DFT results

When CH3N(CH3)CHCH2/NiSi(010) (Ni/Si-terminated, axis convention b < a < c) is calculated with rev-vdW-DF2, the d_min(C–Si), adsorbate C to surface Si is 1.94 Å, the d_min(N–Ni), adsorbate N to surface Ni is 2.09 Å, the adsorbate C–C bond length is 1.52 Å and the length of the longest C-N bond within the adsorbed species is 1.52 Å.